Simulation summary

DFT (LDA) run on BaMoS₃ (P6₃/mmc), (112̄0) plane strained biaxially by +1.6% finished: net magnetic moment μ = 0.2 μB/atom